Simulation summary

With r2SCAN, we obtain for InSc2AlSb4 (R3m) a density ρ of 4.391 g cm⁻³, an avg. NN distance r_NN of 2.779 Å, a cell parameter a of 4.539 Å, a unit cell dimension c of 45.70 Å and a ⟨d⟩ from the Sc site to its 4 NNs of 2.838 Å. With r2SCAN, we obtain for VFeO3 (R3c) a density of states N(E) averaged over approximately E_F ± 0.4 eV of 0.703 states/eV per atom, a near-E_F spin polarization of 13.97 %, a largest single-site spin moment (m_max) of 3.812 μ_B and a formation energy referenced to the R-3c phases of Fe2O3 and V2O3 of -71.49 meV atom⁻¹.